Calculated properties

[r²SCAN+rVV10] C₅H₈FNO₂ in #19: band gap pressure coefficient = 44.6 meV/GPa, computed dE_g/d ln V = -1.01 eV, computed derivative of the smallest direct gap with respect to ln V = -1.01 eV, bulk modulus (K) = 22.6 GPa
[r2SCAN meta-GGA] GaSr₂NaP₃ in #12: ⟨V_Bader⟩(Na) = 9.9 Å^3, ⟨V_Bader⟩(Sr) = 19.7 Å^3, ⟨V_Bader⟩(Ga) = 14.6 Å^3, ⟨V_Bader⟩(P) = 34.7 Å^3
[r2SCAN meta-GGA] BaMg2Au4Al in R-3m: D(EF) = 0.39 per eV per atom
[r²SCAN shifted to the HSE06 gap with spin–orbit coupling] La2BiRhO6 in P21/c: n(589 nm) nearly ⊥ ab = 2.65, refractive index for 589 nm light polarised at an angle of 8° to the a-axis = 2.74, index of refraction along b at a wavelength of 589 nm = 2.79
[r2SCAN meta-GGA] RuCu₃Tl₂F₁₂ in #12: computed min. direct gap = 0.45 eV, computed band-gap energy (incl. SOC) = 0.43 eV
[r2SCAN meta-GGA] Rh₆YbAs₄ in #187: imaginary part of the dielectric constant due to interband transitions at 3 eV = 14, imaginary part of the dielectric constant due to interband transitions at 5 eV = 8.4
[r2SCAN meta-GGA] Y₆C₂AsS₃ in #12: D(EF) = 0.17 per eV per atom
[r2SCAN meta-GGA] NbSi in #62: E_form = -0.59 eV per atom
[r²SCAN shifted to the HSE06 gap] AgTi₂As₃O₁₂ in #167: long-wavelength refractive index = 1.89, high-frequency dielectric constant = 3.55, n at 589 nm = 1.94, Δn(λ → ∞) = 0.040, birefringence value (Δn) at λ = 589 nm = 0.048, Vd = 23
[r²SCAN+rVV10] CuSO₄ in #11: total magnetic moment per atom = 0.00 μB/atom
[r2SCAN meta-GGA] PtRhWV in #47: vanadium 3d occupation number per atom = 3.9, occupied V 3d band centre relative to EF = -1.97 eV, tungsten 5d occupation number per atom = 4.9, occupied W 5d band centre relative to EF = -2.98 eV, rhodium 4d occupation number per atom = 8.2, occupied Rh 4d band centre relative to EF = -3.35 eV
[r2SCAN meta-GGA] Ag3Al in R3: average volume per atom = 16.8 A^3/atom
[r2SCAN meta-GGA] In₇Pd₄Y₃ in #12: (ρλ)_max (worst transport axis) = 38.2 ×10⁻¹⁶ Ω m²
[r²SCAN+rVV10] C₁₄H₁₆N₈O₄Pt in #2: elastic constant C24 = -1.4 GPa, elastic constant C25 = -1.7 GPa, elastic constant C26 = 3.4 GPa, elastic constant C34 = 3.3 GPa, elastic constant C35 = 2.5 GPa, elastic constant C36 = -0.8 GPa
[r2SCAN meta-GGA] Ti2MoGe in P4/mmm: average interband ε₂ between 800 and 2500 nm = 34
[r²SCAN+rVV10] C28H22CuN4O6 in P-1: E_above_hull = 240 meV atom⁻¹, cohesion energy = 5.21 eV per atom, ρ = 1.63 g/cm³
[r2SCAN meta-GGA] InZr₂ScB in #123: imaginary part of the dielectric constant due to interband transitions at 3 eV = 19, imaginary part of the dielectric constant due to interband transitions at 5 eV = 10
[r2SCAN meta-GGA] Ag₄Ba₃Ge₄ in #71: volume-specific absorption cross-section σ_abs/V of a small sphere in H₂O (400–700 nm) = 20 μm²/μm³, volume-specific absorption cross-section σ_abs/V of a small sphere in H₂O (700–1350 nm) = 9.7 μm²/μm³
[r2SCAN meta-GGA] Ga₅CuHf in #123: hyperbolic bandwidth = 0.00 eV, average interband ε₂ between 800 and 2500 nm = 53
[r2SCAN meta-GGA] Ba₈Ge₂Si in #12: modulus of rigidity (G) = 9.7 GPa, elastic modulus (E) = 24.5 GPa, Poisson ratio = 0.26, ρ = 4.53 g/cm³, bulk modulus (K) = 16.4 GPa, A^U = 0.49
[r2SCAN meta-GGA] AuRh₃La₄ in #25: imaginary part of the dielectric constant due to interband transitions at 3 eV = 16, imaginary part of the dielectric constant due to interband transitions at 5 eV = 7.6
[r²SCAN with spin–orbit coupling] Pb₂SrCs₃Cl₉ in #164: spin splitting of the valence band = 0.00 meV, spin-splitting coefficient αVB = 0.00 eV Å, conduction-band spin splitting = 0.00 meV, spin-splitting strength α in the conduction band = 0.00 eV Å
[r²SCAN with spin–orbit coupling] CuPd₃Ni₂ in #123: nickel orbital moment m_orb for S ∥ c = 0.086 μB, orbital magnetic moment of nickel with spins along the a axis = 0.082 μB
[r²SCAN+rVV10] Sr₂PI in #166: electron density-of-states effective mass = 1.1 m0, electron effective density of states (Nc) at 300 K = 2.8e+19 cm⁻³, energy separation to the next conduction band = 1.47 eV, effective mass of holes = 3.1 m0, hole DOS effective mass = 5.6 m0, effective DOS Nv (T = 300 K) = 3.3e+20 cm⁻³